Computed values

| Crystal | Case | Functional | Remark | q (E_VBM ≤ E_F ≤ E_CBM, Si0.75Ge0.25) [e] |
|---|---|---|---|---|
| O vacancy near the interface of SiO2 on Si0.75Ge0.25(110) at the in-plane lattice constant of Si | z = 3.4 Å into a-SiO2 (z = 0 at interface 2), bonding neighbors: 2 Si | HSE | one site in one model; shallow levels aren't counted | 0.00 |